Calculated properties

substitutional Cl on the Si site at the coherent C54 TiSi₂(001)/O-terminated α-quartz SiO₂(0001) interface, substituting for Si 0.2 Å from the interface plane, one solute atom per 0.59 nm², matched at 1:1 surface cells, rotated by 0.1°, SiO2 strained by -2.9% and -3.4%, with a the shortest axis and c the longest | r2SCAN (remark: not checked against measurements; an idealized interface, with no sites tried inside the SiO2; the solute relaxes over 1 Å off that site) | segregation energy relative to a substitutional site in bulk TiSi₂ (negative = favorable segregation) -1.12 eV
Pt2CdZn in P4/mmm | r2SCAN + Boltzmann transport with electron-phonon scattering (remark: this method missed its lab check on Hall coefficients for a constant mean free path) | ordinary low-field Hall coefficient RH for B ∥ a at 295 K (negative for electrons) 0.074 ×10⁻¹⁰ m³/C | 295 K low-field ordinary Hall coefficient (B along c, electrons negative, holes positive) 1.54 ×10⁻¹⁰ m³/C | direction-averaged ordinary low-field Hall coefficient RH at 295 K (negative for electrons) 0.563 ×10⁻¹⁰ m³/C | phonon-limited Hall mobility at 295 K from direction-averaged transport coefficients 17 cm² V⁻¹ s⁻¹
conversion of aqueous [Cu(H₂O)₆]²⁺ to [Cu(NCS)(H₂O)₅]⁺ by uptake of NCS⁻ and loss of H₂O, ligand, in any protonation state: thiocyanate | LC-ωPBE-D3(BJ)/SMD//B3LYP-D4 with no outer waters (remark: the same calculation in ωB97M-V/SMD missed its lab check; the method's mean absolute error on like measurements is 8.8 log units) | binding constant expressed as log10 K at 25 °C 9.2
Ti3Pt5 in Ibam, r2SCAN structure, axes a < c < b | r2SCAN | G/A (ballistic) across (111) 0.387 ×10¹⁵ S/m²
a-Al₂O₃ functionalized with OH at 7.2 groups/nm², O atom (bonded to C) of intact adsorbed RuCpEt(CO)2, coverage 0.90 per nm² | HSE06 ΔSCF on r2SCAN+rVV10 geometries (remark: its lab check passed, but had no case like this; one small patch, and a learned potential made the glass; the surface is metastable, as it has a lower form) | O 1s XPS binding energy referred to the vacuum level of the surface before adsorption and calibrated to a single measured peak 538.87 eV | O 1s binding energy shift relative to the substrate peak 2.88 eV
amorphous InGaZnO4, O atom (bonded to 1 In and 2 Ga; 3.77 Å from the defect) at an O vacancy (charge +2; the missing O was bonded to 3 In and 1 Ga; nearest metals In at 2.1 Å, Ga at 2.3 Å, In at 2.5 Å, In at 3.0 Å and Ga at 3.3 Å) | HSE06 on r2SCAN geometries (remark: such values missed their lab check; a learned potential made the glass; includes a lasting rearrangement of the glass) | oxygen-17 quadrupolar coupling C_Q 5.54 MHz
zinc-blende silicon carbide, point defect Sr_C | HSE06 (remark: not converged with the cell's size; a charge may not be stable) | (3+/2+) defect level above the top of the valence band 0.89 eV | (3+/2+) defect level below the bottom of the conduction band 1.34 eV
amorphous mixed oxide of indium, gallium and zinc in the atomic proportions 2:1:2, O atom (bonded to 1 In and 3 Zn at 1.95 to 2.20 Å), defect-free, quenched sample 3 | r2SCAN with semicore states (remark: such values missed their lab check; a learned potential made the glass; the sign means little, as η is near 1) | oxygen-17 quadrupolar coupling C_Q 1.86 MHz
electron-induced heterolysis MoO(OH) → MoO⁺ + OH⁻ in the gas phase | B2GP-PLYP-D3(BJ)//ωB97X-D3(BJ) (remark: not checked against measurements; a ground state's spin is unsure) | thermochemical threshold at 0 K 10.69 eV
Al–Br pair (neutral atoms, isolated), lowest electronic state found, the interaction energy over the bare nuclei's repulsion | scalar-relativistic r2SCAN (remark: not checked against measurements) | Coulomb screening function at an internuclear distance of 0.2 Å 0.264 | Coulomb screening function at an internuclear distance of 0.25 Å 0.207 | Coulomb screening function at an internuclear distance of 0.3 Å 0.162 | Coulomb screening function at an internuclear distance of 0.35 Å 0.128 | Coulomb screening function at an internuclear distance of 0.4 Å 0.104 | Coulomb screening function at an internuclear distance of 0.45 Å 0.0855
H-terminated Si(001)-(2×1) under +1.5% biaxial strain, reaction H* + H* → H2(g) (recombinative desorption) at the two atoms of one dimer (Si-H and Si-H), 2.44 nm² cell | r2SCAN+rVV10 | ZPE correction to Ea -0.09 eV | zero-point vibrational energy (ZPVE) correction to the reaction energy for forming the separated products -0.16 eV
reaction H2* → 2 H* on Al-terminated θ-CuAl2(001) precovered with 9.6 Cl per nm², 1.46 nm² cell | harmonic transition-state theory on RPBE//rev-vdW-DF2 (remark: the layer has a lower arrangement that the search missed; the saddle has no imaginary mode on a rigid slab; the surface itself rearranges; may include a further rebuilding of the surface; DFT didn't follow the whole path) | log10 of the unblocked reaction probability per gas-surface encounter at 300 °C (no blocking by the layer) -11.8
germanium in Fd3̄m, cubic, undissociated screw dislocation, Burgers vector 1/2⟨110⟩, line along ⟨110⟩, core structure: shuffle set, in the middle of a six-membered ring, dipole array with cores 19 Å apart | r2SCAN (remark: not checked against measurements; the cell has little or no gap, so it may not be converged) | lower end of the bond-angle range in the core region 92 degrees | widest bond angle at the dislocation core 128 degrees
unsupported 8-cation-layer HfO₂ (110) slab cleaved from the monoclinic P21/c phase, with 1 × (3 O replaced by 2 N) on each face per 38 Å² cell | r2SCAN+rVV10 (remark: not checked against measurements; the k-mesh can miss a band edge) | average bulk-based EA of the two surfaces 1.71 eV
reaction SiHF₃(g) + e⁻ → SiF₃⁺(g) + H(g) + 2e⁻ | r2SCAN-D4//ωB97X-D3(BJ) (remark: not checked against measurements) | thermochemical threshold at 0 K 13.29 eV
amorphous TiO₂ with 4.1 OH per 100 Å² of surface, reaction O-H* + MoO2Cl2 → O-MoO2Cl* + HCl at a full inhibitor layer of ethanol (bound by EtOH + OH* → C2H5O* + H2O; 4.1 per nm²), less one molecule per cell,, 1.46 nm² cell | HSE06-D3(BJ)//r2SCAN+rVV10 (remark: not checked against measurements; from a constrained structure, not a true saddle; one patch of a glass that a learned potential made; the products lie above the transition state) | saddle-point energy relative to the isolated reactants -0.35 eV | increase in TS energy caused by the inhibitor, relative to the uninhibited surface, each at its best site 0.71 eV
RuH(PF₃)* → Ru(PF₃)* + H* on Ru(0001) | harmonic transition-state theory on optB88-vdW//rev-vdW-DF2 (remark: the same calculation in rev-vdW-DF2 missed its lab check on barriers; a bond is so stretched that an adsorbate may be little more than its pieces; a ligand is bound by another atom than usual) | log10 k_fwd (s⁻¹) at 200 °C 11.3 | log10 k_fwd (s⁻¹) at 300 °C 11.6 | log10 k_fwd (s⁻¹) at 400 °C 11.8 | log10 kb (s⁻¹ per site, unit coverages) at 300 °C 10.2
gaseous NiCp(OH), name: (cyclopentadienyl)(hydroxo)nickel | ωB97M-V//ωB97X-D3(BJ) | Ni 3d component of the MO hosting the attached electron after geometry relaxation of the anion 74 % | Ni 4s component of the MO hosting the attached electron after geometry relaxation of the anion 14 % | C 2p component of the MO hosting the attached electron after geometry relaxation of the anion 9 % | r.m.s. radius of the attached electron's orbital in the geometry-optimised anion 1.3 Å
CCHCHC(ads) → 2 CHC(ads) on IrAl(110) with Al/Ir termination | harmonic transition-state theory on RPBE//rev-vdW-DF2 | log10 k_fwd (s⁻¹) at 200 °C -5.9 | log10 k_fwd (s⁻¹) at 300 °C -2.4 | log10 k_fwd (s⁻¹) at 400 °C 0.0 | log10 kb (s⁻¹ per site, unit coverages) at 300 °C 2.9
dissociative electron attachment to gas-phase WCl₃Br₂ yielding Br⁻ and WCl₃Br | ωB97M-V//ωB97X-D3(BJ) (remark: not checked against measurements) | thermochemical threshold at 0 K -1.34 eV
the reaction CCCCC* → CCC* + C2* on Mo(110) | optB88-vdW//rev-vdW-DF2 (remark: the same calculation in rev-vdW-DF2 missed its lab check) | activation barrier relative to the adsorbed reactant 0.55 eV
Te-doped InP (F-43m, 6.1×10²⁰ cm⁻³, 3.12% of P sites substituted), periodic array of neutral dopants, at the undoped r2SCAN+rVV10 lattice, no spin-orbit coupling | TASK on r2SCAN geometries (remark: not checked against measurements) | Fermi-surface band velocity as a fraction of the undoped band's, corrected for folding by the dopant superlattice 1 | spectral weight of the band crossing EF after unfolding 99 % | Te-projected weight of the band at EF 1.6 % | projection of the pristine host band onto the atom the dopant replaces, at the Fermi surface 1.4 %
HF-mediated Si–N bond scission in the SiCN model cluster Si(OH)₃-N(CH₃)₂ in water, 3 further explicit waters, etchant at 1 mol/L, associative path | ωB97M-V/SMD//B3LYP-D4 (remark: this method missed its lab check) | ΔG of the reactant complex vs. separated reactants (25 °C) -16.3 kJ mol⁻¹ | Gibbs free energy of the first transition state (Si-F bond formation) relative to the separated reactants at 25 °C -7.7 kJ mol⁻¹ | Gibbs free energy of the intermediate (adduct) relative to the separated reactants at 25 °C -56.5 kJ mol⁻¹ | Gibbs free energy of TS2 (Si–N bond cleavage with H transfer) relative to the separated reactants at 25 °C -38.0 kJ mol⁻¹ | Gibbs free energy change from the separated reactants to the product complex at 25 °C -75.0 kJ mol⁻¹
P42/nmc Hf₀.₅Zr₀.₅O₂ containing 12.5 cation% Mo and compensating cation vacancies on 6.25% of the cation sites, stress-free, one quasi-random Zr14Hf12Mo4O64 cell | r2SCAN+rVV10 (remark: the tetragonal cell is distorted, and is tetragonal only on average) | mean Mo charge state from Bader partitioning, positive for electron loss 2.85 e | mean Hf charge state from Bader partitioning, positive for electron loss 2.74 e | mean Zr charge state from Bader partitioning, positive for electron loss 2.69 e | mean O charge state from Bader partitioning, positive for electron loss -1.28 e